{"compound": "rhombohedral SnInTe", "space_group": "R3̄m", "method": "r²SCAN+rVV10", "shear modulus of elasticity [GPa]": 15, "E [GPa]": 38}
{"compound": "triclinic SnZn₁₅Ge₁₆As₈P₂₄", "space_group": "P1", "system": "no spin", "method": "r²SCANh", "crystallographic density Dx [g/cm3]": 4.52}